Simulation summary

Q: What does PBEsol give for tetragonal HfTiNbMn₃ in I4/mmm?
A: The mean density of states in a window of roughly ±0.4 eV centred on E_F is 0.991 states/eV per atom, the spin polarization P close to the Fermi level is -12.08 %, the largest on-site spin moment is 0.396 Bohr magnetons and the enthalpy of mixing ΔH_mix from the P4/mmm end members Ti₂NbMn₃ and Hf₂NbMn₃ is 15.42 meV atom⁻¹.

Task: estimate the PET-OMAD-S (machine-learned potential) result for trigonal InBPSb in P3m1.
Answer: C44 31.40 GPa, Poisson's ratio ν_H in the Hill approximation 0.259, longitudinal sound speed in the polycrystalline material 4.914 km/s, transverse acoustic velocity v_T in polycrystalline form 2.805 km/s and θ_D from the mean sound velocity 334.2 K

Q: What does HSE06 give for cubic Ta₃Ag in Pm3̄n (remark: doubtful: it includes the strain energy of another functional's geometry)?
A: The ΔE_f is 0.30 eV atom⁻¹.

Q: What does HSE06 give for Mn5Si3-type Y₅Si₃?
A: The mean density of states in a window of roughly ±0.4 eV centred on E_F is 0.428 states/eV per atom.

Q: What does BEEF-vdW give for a neutral Cu vacancy (V_Cu) (site 4 of 4) in monoclinic SrCu₃ in C2/m (36-atom cell, Sr-rich) (remark: doubtful: it includes the strain energy of another functional's geometry)?
A: The ΔE_f is 0.74 eV.

Q: What does r2SCAN give for a neutral Ru vacancy (V_Ru) in tetragonal RuCuCo₂Al₄ in I4/mmm (32-atom cell)?
A: The mean density of states in a window of roughly ±0.4 eV centred on E_F is 0.370 states/eV per atom.

Task: estimate the HSE03 result for rhombohedral Hf₃RhS₆ in R3̄.
Answer: mean density of states in a window of roughly ±0.2 eV centred on E_F 0.453 states/eV per atom

Task: estimate the HSE06 result for Ru substituting for Rh (Ru_Rh) in orthorhombic LaRhIn₂ in Cmcm (1 in 8).
Answer: mean density of states in a window of roughly ±0.4 eV centred on E_F 0.352 states/eV per atom

Q: What does r2SCAN give for orthorhombic Fr₂CrSe₂ in Ibam?
A: The mean density of states in a window of roughly ±0.4 eV centred on E_F is 0.395 states/eV per atom, the spin polarization P close to the Fermi level is 100 % and the largest on-site spin moment is 3.744 Bohr magnetons.

Task: estimate the r2SCAN+D3(BJ) result for neutral H in an interstitial position (Hᵢ) in monoclinic Sr₆AgIn in C2/m (32-atom cell).
Answer: mean density of states in a window of roughly ±0.4 eV centred on E_F 0.883 states/eV per atom

Task: estimate the MACE-MPA-0 (machine-learned potential) result for Ca substituting for Y (Ca_Y) (14-fold site) in monoclinic Y₆AuAg₅ in P2/m (1 in 12).
Answer: substitutional energy 0.02 eV

Task: estimate the r2SCAN+SOC result for a neutral Si vacancy in BaCaGa2Si2 in P63/mmc (36-atom cell, from the pure elements).
Answer: ΔE_f 1.71 eV

Task: estimate the rev-vdW-DF2 result for a 2D form of orthorhombic FeCoPBr in Pmm2 (3 layers).
Answer: nearest-neighbor distance averaged over all atoms 2.208 angstrom, thickness d from the bottommost to the topmost atom 13.08 angstrom and average layer spacing d_avg 5.204 angstrom

Task: estimate the r2SCAN result for a neutral Si vacancy (V_Si) (5-fold site) in tetragonal CeOsSi₃ in I4mm (25-atom cell).
Answer: mean radial displacement of the defect's first coordination shell (positive outward) 0.131 angstrom and greatest distance moved by any host atom 0.216 angstrom

Task: estimate the optB88-vdW result for a neutral Ag vacancy in Ca5Ag in C2/m (36-atom cell).
Answer: mean density of states in a window of roughly ±0.4 eV centred on E_F 1.089 states/eV per atom

Task: estimate the r2SCAN result for tetragonal ScAsTe in P4/nmm.
Answer: V/N 22.4 Å³/atom

Task: estimate the HSE06 result for a (110)-oriented tetragonal MnFe₃Ni₂ surface in P4mm (4.0 Å film).
Answer: mean density of states in a window of roughly ±0.2 eV centred on E_F 0.300 states/eV per atom, spin polarization P close to the Fermi level -12.32 % and largest on-site spin moment 4.080 Bohr magnetons

Task: estimate the r2SCAN result for rhombohedral YAlCO in R3̄m.
Answer: reciprocal of the direction-averaged inverse hole effective mass 0.407 m_0

Q: What does r2SCAN give for tetragonal SrIn₈ in I4/mmm?
A: The V/N is 27.5 Å³/atom.

Task: estimate the PBEsol result for Ga substituting for Al (Ga_Al) in orthorhombic In₂AlBP₄ in Amm2 (1 in 4).
Answer: substitutional energy 0.36 eV

Q: What does r2SCAN give for a neutral Zn vacancy (next to 2 Se and 2 Te) in HgZn3SeTe3 in Amm2 (32-atom cell)?
A: The mean radial displacement of the defect's first coordination shell (positive outward) is 0.015 angstrom and the greatest distance moved by any host atom is 0.153 angstrom.

Q: What does PET-OMat-S (machine-learned potential) give for a (101̄0)-oriented trigonal Ti₅V₇ surface in P3̄m1 (12.9 Å film)?
A: The surface energy is 1.90 J/m².

Task: estimate the PBEsol result for a (101̄0)-oriented hexagonal MgYRh surface in P6̄2m (12.5 Å film).
Answer: surface energy 1.26 J/m²

Q: What does r2SCAN give for the (10-11) surface of LaGa2Si2 in P-3m1 (13.0 Å film)?
A: The mean density of states in a window of roughly ±0.2 eV centred on E_F is 0.309 states/eV per atom.